Calculated properties

monoclinic InSe / optB88-vdW / calculated lowest direct bandgap 1.062 eV; vs lab value: InSe (layered): smallest direct gap = 1.42 eV (optical)
Fe2Co4AlGaC2 (I4/mmm) / PBEsol+DMFT / largest screened d-shell local moment in the paramagnetic phase 0.688 μB / maximum equal-time d-shell moment 1.854 μB / effective mass enhancement 1.899
Au (No. 225), [001] axis strained uniaxially by +1.5% / GGA-PBEsol (remark: doubtful: the k-mesh, or the interpolation on it, may be too coarse) / 300 K lattice-scattering resistivity in the basal plane 2.402 μΩ·cm / phonon-limited electrical resistivity ρ<sub>c</sub> at 300 K 2.431 μΩ·cm / electron-phonon mass enhancement parameter λ 0.169 / mean free path of electrons at 300 K 36.12 nm; vs lab value: unstrained Au (Fm-3m): resistivity = 2.4 μΩ cm (bulk value), electron–phonon coupling constant = 0.13 (femtosecond pump-probe reflectivity); unstrained Au (fcc, Fm-3m): resistivity = 2.22 μΩ cm
InGa (Fd-3m) / HISS+SOC / near-Fermi-level density of states (DOS, window half-width ≈ 0.2 eV) 0.340 states/eV per atom